{"formula": "ordered Mg0.25Hg0.75O", "sg": "I4/mmm, no. 139", "xc": "TASK", "density of states within about 0.2 eV of the Fermi level [states/eV per atom]": 0.073}
{"formula": "Ag5Li", "sg": "Pmmm, no. 47", "case": "same cell size and shape as Ag5Cu", "xc": "r2SCAN+SOC", "density of states within about 0.2 eV of the Fermi level [states/eV per atom]": 0.252}
{"formula": "Ag2In", "sg": "Cm, no. 8", "xc": "HSEsol", "density of states within about 0.2 eV of the Fermi level [states/eV per atom]": 0.228}
{"formula": "D1a WNi4", "case": "+2.4% axial strain in the [110] direction", "xc": "r2SCAN+SOC", "density of states within about 0.2 eV of the Fermi level [states/eV per atom]": 0.840}
{"formula": "TaNi", "sg": "P4/nmm, no. 129", "xc": "HSE12s", "density of states within about 0.2 eV of the Fermi level [states/eV per atom]": 0.429, "mean Fermi velocity [10⁵ m/s]": 5.092}
{"formula": "Sc3VN4", "sg": "Cmmm, no. 65", "xc": "hybrid DFT (HSE06)", "remark": "doubtful: the run may have ended in a false, metastable or unconverged electronic or spin state", "density of states within about 0.2 eV of the Fermi level [states/eV per atom]": 0.059, "spin polarisation near the Fermi level [%]": 84.63}
{"formula": "Sc2TiCu3", "sg": "Cmmm, no. 65", "case": "same cell size and shape as Sc2TiPd3", "xc": "HSE03", "density of states within about 0.2 eV of the Fermi level [states/eV per atom]": 0.564, "spin polarisation near the Fermi level [%]": -7.39, "largest spin moment on one atom [μB]": 1.406}
{"formula": "CaNiGa2", "sg": "Cmcm", "case": "on the lattice of CaZnGa2", "xc": "DFT (PBEsol)", "density of states within about 0.2 eV of the Fermi level [states/eV per atom]": 0.529}
{"formula": "MoNi2", "sg": "P6/mmm, no. 191", "xc": "DFT (r2SCAN)", "density of states within about 0.2 eV of the Fermi level [states/eV per atom]": 0.805, "mean Fermi velocity [10⁵ m/s]": 4.334}
{"formula": "Ti6Al2C", "sg": "P4/mmm, no. 123", "case": "same cell size and shape as Ti6Ga2C", "xc": "HISS", "density of states within about 0.2 eV of the Fermi level [states/eV per atom]": 0.556}
{"formula": "ScZrSnN", "sg": "P63mc, no. 186", "case": "same cell size and shape as ScTiSnN", "xc": "DFT (PBEsol)", "density of states within about 0.2 eV of the Fermi level [states/eV per atom]": 0.362}
{"formula": "CuInSn", "sg": "P42/mmc, no. 131", "case": "same cell size and shape as AuInSn", "xc": "r2SCAN+D3(BJ)+SOC", "density of states within about 0.2 eV of the Fermi level [states/eV per atom]": 0.360}